Crystal, Symmetry, Case, Method, Mean Rh 3d5/2 core-level shift due to screening [eV]
RhSiP, "F-43m, no. 216", element: Rh, DFT (r2SCAN), 0.55
LaRh2P2, P4/nmm, element: Rh, DFT (r2SCAN), 0.24
ThRhP, "P6_3/mmc, no. 194", element: Rh, DFT (r2SCAN), 0.51
KRh2P2, "I4/mmm, no. 139", -, DFT (r2SCAN), 0.29
Rh2SiP2, "P6_3/mmc, no. 194", element: Rh, DFT (r2SCAN), 0.39
Rh2TlP2, I4/mmm, element: Rh, DFT (r2SCAN), 0.27
Rh2P, "Fm-3m, no. 225", element: Rh, DFT (r2SCAN), 0.33